DFT results

tetragonal TiRuPdGa [I4̄m2, #119] by PBEsol -> formation energy -0.66 eV/atom
tetragonal BePbZn₂S₄ [I4̄2m, #121], on the lattice of BeHgZn2S4 by B3LYP+SOC (remark: without LO-TO splitting) -> highest zone-center phonon frequency 530 cm-1